DFT results

Task: estimate the DFT-r2SCAN result for B on N's site next to B on N's site in h-BN (space group P63/mmc) (at the measured lattice, charge -2).
Answer: Bader charge on a single B atom at 1.0 Å from the defect centre, the lower of 2 distinct values there 0.58 e, Bader charge of one B atom 1.0 Å from the defect center (higher value of the 2 types at that distance) 0.66 e, QTAIM charge of a single B atom 1.3 Å away from the defect centre -0.01 e, ⟨q_Bader⟩ over 2 B atoms at 2.0 Å from the defect centre 1.04 e, QTAIM charge of a single N atom 2.4 Å away from the defect centre -2.24 e and ⟨q_Bader⟩ over 2 B atoms at 2.5 Å from the defect centre 1.08 e